Q: What does PET-OMAD-S (machine-learned potential) give for ordered In0.2Al0.8P0.5Sb0.5 [Cm, No. 8] (uniaxial strain ε = +3% along [010])?
A: The strain energy is 4.944 meV/atom and the uniaxial stress (tension positive) is 2.123 GPa.

Task: estimate the MACE-MPA-0 (machine-learned potential) result for a 2D sheet of ReS4V (biaxial in-plane strain ε = +2%).
Answer: strain energy 3.146 meV/atom and average in-plane stress (tensile positive) 1.857 N/m

Q: What does MEAM (force field) give for CoFe7Ni6 [P4/mmm, No. 123] (uniaxial strain ε = +1.2% along [001])?
A: The strain energy is 1.136 meV/atom and the uniaxial stress (tension positive) is 2.684 GPa.

Q: What does PET-OMat-S (machine-learned potential) give for Bi2CaMn [P4/nmm, No. 129] ((110) in-plane biaxial strain of -3%)?
A: The strain energy is 11.70 meV/atom and the average of the two in-plane principal stresses (tension taken as positive) is -2.404 GPa.

Task: estimate the rev-vdW-DF2 result for hexagonal boron nitride (uniaxial strain ε = +1.2% along [1-100]).
Answer: strain energy 3.224 meV/atom and uniaxial stress (tension positive) 9.839 GPa

Task: estimate the TPSS result for AlBN2 [R3m] (+1% biaxial strain in the (0001) plane).
Answer: strain energy 2.715 meV/atom and average of the two in-plane principal stresses (tension taken as positive) 5.442 GPa

Q: What does DFT (PBEsol) give for tetragonal NbRu (uniaxial strain ε = +1.2% along [110]) (remark: doubtful)?
A: The strain energy is 0.977 meV/atom.

Task: estimate the DFT (PBE) result for a sheet of Bi2Te3 (+1% biaxial strain in its plane).
Answer: strain energy 1.359 meV/atom and average in-plane stress (tensile positive) 0.640 N/m

Q: What does PET-OMAD-S (machine-learned potential) give for As2BePb [R3m, No. 160] (uniaxial strain ∥ [11-20]: -3.6%, transverse dimensions constant)?
A: The strain energy is 9.643 meV/atom and the uniaxial stress (tension positive) is -3.792 GPa.

Task: estimate the MACE-MPA-0 (machine-learned potential) result for Ba2MnO6Sn [P-3m1, No. 164] (uniaxial strain ε = +0.5% along [0001]).
Answer: strain energy 0.234 meV/atom and uniaxial stress (tension positive) 0.943 GPa

Task: estimate the DFT (PBEsol) result for ordered Sn0.125Ge0.125Si0.75 [R3m, No. 160] ((0001) in-plane biaxial strain of +3.6%).
Answer: strain energy 30.57 meV/atom and average of the two in-plane principal stresses (tension taken as positive) 5.872 GPa

Task: estimate the DFT (PBE) result for BaCu2O5Y [P4/mmm, No. 123] ((001) in-plane biaxial strain of -1.5%) (remark: doubtful).
Answer: strain energy 6.170 meV/atom

Task: estimate the r2SCAN meta-GGA result for O6PbSrTi2 [P4/mmm, No. 123] ((001) in-plane biaxial strain of -2.4%).
Answer: strain energy 17.32 meV/atom and average of the two in-plane principal stresses (tension taken as positive) -10.07 GPa

Task: estimate the PET-OMat-S (machine-learned potential) result for Föppl-structure lithium peroxide (uniaxial strain ε = -0.8% along [11-20]).
Answer: strain energy 0.265 meV/atom and uniaxial stress (tension positive) -1.235 GPa

Q: What does r2SCAN meta-GGA give for ordered Sn0.5Ge0.5O2 [Pnc2, No. 30] ((001) in-plane biaxial strain of -3%)?
A: The strain energy is 25.19 meV/atom and the average of the two in-plane principal stresses (tension taken as positive) is -12.48 GPa.

Q: What does DFT (PBE) give for zinc-blende Si0.5Ge0.5 (ε_biax = +1.5% in the (001) plane, all other strains zero)?
A: The strain energy is 5.259 meV/atom and the average of the two in-plane principal stresses (tension taken as positive) is 2.462 GPa.

Q: What does MACE-MPA-0 (machine-learned potential) give for Ta2Si3C5 [P3m1] (+1.5% uniaxial strain along [0001])?
A: The strain energy is 2.428 meV/atom and the uniaxial stress (tension positive) is 4.394 GPa.

Task: estimate the rigid-ion Morse (force field) result for GeO6Si2 [C222, No. 21] (uniaxial strain ∥ [100]: +1.6%, transverse dimensions constant).
Answer: strain energy 2.206 meV/atom and uniaxial stress (tension positive) 2.951 GPa

Q: What does rev-vdW-DF2 give for GeSb2Se2Te2 [R3m] (-1% uniaxial strain along [11-20])?
A: The strain energy is 0.519 meV/atom and the uniaxial stress (tension positive) is -0.568 GPa.

Task: estimate the PET-OMAD-S (machine-learned potential) result for ordered SnS0.125Te0.875 [Pmmm, No. 47] ((100) in-plane biaxial strain of -2%).
Answer: strain energy 6.504 meV/atom and average of the two in-plane principal stresses (tension taken as positive) -1.752 GPa

Q: What does PET-OMAD-S (machine-learned potential) give for Sr4In2PN [Amm2] (+2% uniaxial strain along [100])?
A: The strain energy is 1.975 meV/atom and the uniaxial stress (tension positive) is 1.084 GPa.

Q: What does PET-OMat-S (machine-learned potential) give for MgCo3O4 [P2/m] (-3.6% uniaxial strain along [010], other dimensions held) (remark: doubtful)?
A: The strain energy is 11.41 meV/atom and the uniaxial stress (tension positive) is -10.77 GPa.

Task: estimate the SevenNet-l3i5 (machine-learned potential) result for Co6Ge2MgSi4 [P3m1, No. 156] ((0001) in-plane biaxial strain of -2%).
Answer: strain energy 10.62 meV/atom and average of the two in-plane principal stresses (tension taken as positive) -7.147 GPa

Task: estimate the DFT (PBEsol) result for ordered Mg0.25Cd0.5Zn0.25S [P3m1, No. 156] (uniaxial strain ε = -3.6% along [11-20]).
Answer: strain energy 5.692 meV/atom and uniaxial stress (tension positive) -2.145 GPa